First-principles data

Within Boltzmann equation in r2SCAN, AlSbO₄ in #109 (temperature: 300) is found to have an average lattice thermal conductivity at room temperature from the Boltzmann transport equation with r2SCAN of 28.55 W/m·K, a 300 K lattice thermal conductivity (LTC) in the lowest-κ direction from r2SCAN Boltzmann transport calculations of 27.24 W/m·K, an anisotropy factor κ_lat(max)/κ_lat(min) at room temperature from the BTE with the r2SCAN meta-GGA of 1.15, a mean relative phonon linewidth at room temperature (BTE, r2SCAN) of 0.74 % and a coherence fraction κC/(κP + κC) at room temperature from r2SCAN BTE calculations of 1.83 %.